Calculated properties

With PBEsol on rescaled r2SCAN geometries, we obtain for the substitutional Ni-P pair (both on Cu sites) in Cu (Fm-3m, cubic) (108 atoms in the defect-free supercell) (remark: not checked against measurements; may not be converged with the k-mesh; only an order of magnitude, with no vibrational entropy) a log₁₀ K_pair at 100 °C (dilute-limit equilibrium ratio of pair concentration to the product of isolated-solute concentrations, all per host atom) of 3.1 and a log₁₀ K_pair at 400 °C (dilute-limit equilibrium ratio of pair concentration to the product of isolated-solute concentrations, all per host atom) of 2.3. Calculations on a cluster of 5 Ni atoms on α-cristobalite SiO2(101) terminated by 2.4 OSi(CH3)3 and 2.4 OH groups per square nanometer (minimum-energy configuration found, non-reacted with the surface) with r2SCAN+rVV10 (remark: this method missed its lab check; may include a change of the surface itself; an atom lies within the surface; includes the cost of raising sunken adatoms to the surface; rests on an intact structure that is metastable against reacting with the surface) yield an island binding energy per atom with respect to well-separated adatoms (> 0 if bound) of 1.10 eV and a ΔE for detaching one adatom to infinite separation on the surface of 1.47 eV.